Task: estimate the DFT (LDA) result for HfMgO₆Y₂ [R3̄] (remark: doubtful: it includes the strain energy of another functional's geometry).
Answer: ΔH_f -3.73 eV atom⁻¹

Task: estimate the DFT (r2SCAN) result for Cd₂MgTe₃ [Cmc2₁].
Answer: ΔH_f -0.73 eV atom⁻¹

Task: estimate the TM result for Sb2AlP2As [P-3m1] (remark: doubtful: it includes the strain energy of another functional's geometry).
Answer: ΔH_f -0.01 eV atom⁻¹

Task: estimate the DFT-PBEsol result for Al₂InNi₃ [P4/mmm].
Answer: ΔH_f -0.49 eV atom⁻¹

Q: What does SevenNet-0+D3(BJ) (machine-learned potential) give for monoclinic O₃Y₂ [C2/m]?
A: The ΔH_f is -3.64 eV atom⁻¹.
Measurements on O3Y2 (cubic, Ia-3) find a formation enthalpy of -455.4 kcal/mol (298 K).

Q: What does DFT (LDA) give for Co₃Ti₄W [P4/mmm]?
A: The ΔH_f is -0.35 eV atom⁻¹.

Q: What does DFT-PBEsol give for BaPtS₆ [P1̄]?
A: The ΔH_f is -0.62 eV atom⁻¹.

Q: What does DFT (r2SCAN) give for HfTi2GaB [P4/mmm]?
A: The ΔH_f is -0.45 eV atom⁻¹.

Q: What does DFT-PBEsol give for Al₅PtTiW [Pmm2]?
A: The ΔH_f is -0.41 eV atom⁻¹.

Task: estimate the hybrid DFT (HSE06) result for SiVW [I4mm].
Answer: ΔH_f -0.25 eV atom⁻¹

Task: estimate the DFT-PBEsol result for GeMg₆O₈ [Fm3̄m].
Answer: ΔH_f -2.60 eV atom⁻¹

Q: What does DFT (r2SCAN) give for CoGeNb [P4/nmm]?
A: The ΔH_f is -0.39 eV atom⁻¹.

Q: What does r2SCAN+rVV10+SOC give for BeHgMg₂S₄ [R3m]?
A: The ΔH_f is -1.15 eV atom⁻¹.

Task: estimate the WC result for Bi2GeO5 [Cmc21] (remark: doubtful: it includes the strain energy of another functional's geometry).
Answer: ΔH_f -1.44 eV atom⁻¹

Q: What does PET-OMat-S (machine-learned potential) give for CGe5Si2 [P3m1]?
A: The ΔH_f is 0.32 eV atom⁻¹.

Q: What does vdW-DF-C09 give for AsCdSbSn [I2₁2₁2₁] (remark: doubtful: it includes the strain energy of another functional's geometry)?
A: The ΔH_f is 0.03 eV atom⁻¹.